IrTeSe2 in P1
functional: r2SCAN meta-GGA
nearest-neighbour Se–Se distance: 2.43 Å
Ir–Se nearest-neighbor distance: 2.49 Å
Te–Se nearest-neighbor distance: 2.59 Å

La3Ga3Si2 in Cmcm
functional: r2SCAN meta-GGA
imaginary part of the dielectric constant due to interband transitions at 0.5 eV: 52
imaginary part of the dielectric constant due to interband transitions at 0.75 eV: 40
imaginary part of the dielectric constant due to interband transitions at 1 eV: 27
imaginary part of the dielectric constant due to interband transitions at 1.25 eV: 24
imaginary part of the dielectric constant due to interband transitions at 1.5 eV: 17
imaginary part of the dielectric constant due to interband transitions at 2 eV: 18

Sr2Zn in I4/mmm
functional: r2SCAN meta-GGA
Sr–Zn nearest-neighbor distance: 3.36 Å

MgCrN2 in P6_3/mmc
functional: r2SCAN shifted to the HSE06 gap
long-wavelength index of refraction: 3.61
ε_inf: 13.0
index of refraction at 589 nm: 4.45
double refraction at long wavelengths: 1.130
double refraction for 589 nm light: 2.035
absorption threshold for vertical transitions at α = 1 μm⁻¹: 1.71 eV

AuSb2As in R-3m
functional: r2SCAN meta-GGA
reflectivity at 450 nm: 87 %
reflectivity at 550 nm: 87 %
reflectivity at 633 nm: 88 %
reflectivity at 650 nm: 88 %

C14H14Cl2N4Zn in P2_1
functional: r2SCAN+rVV10
Pugh's ductility index (B/G): 1.96
longitudinal speed of sound: 3.73 km s⁻¹
transverse sound velocity: 2.05 km s⁻¹
Debye-averaged speed of sound: 2.29 km s⁻¹
Debye temperature: 313 K
minimum phonon thermal conductivity: 0.92 W/(m·K)

KAgHgSe2 in C2/m
functional: r2SCAN meta-GGA
r2SCAN gap without SOC: 0.46 eV

Zr3PSe3 in P2_1/m
functional: r2SCAN meta-GGA
bulk elastic modulus: 73 GPa

Y2ScRhAl3Ge2 in Amm2
functional: r2SCAN meta-GGA
imaginary part of the dielectric constant due to interband transitions at 3 eV: 16
imaginary part of the dielectric constant due to interband transitions at 5 eV: 8.9

C7H5MgNO5 in P21/c
functional: HSE06 hybrid DFT
computed smallest direct band-gap energy E_g,dir: 4.57 eV
bandgap calculated with spin–orbit coupling (SOC): 4.57 eV

Cu5FeO8 in F-43m
functional: r2SCAN+U
Fe magnetic moment: -3.72 Bohr magnetons

La4ON3 in Pm-3m
functional: r2SCAN meta-GGA
400–700 nm absorption cross section per volume of a sphere in water in the small-particle limit: 10 μm²/μm³
700–1350 nm absorption cross section per volume of a sphere in water in the small-particle limit: 23 μm²/μm³